Calculated properties

Calculations on monoclinic C5Si3TaTi (space group Cm, No. 8) with optB88-vdW (remark: doubtful: it includes the strain energy of another functional's geometry) yield a mixing energy relative to Ti2Si3C5 and Ta2Si3C5 in the Cm structure of -12.25 meV per atom.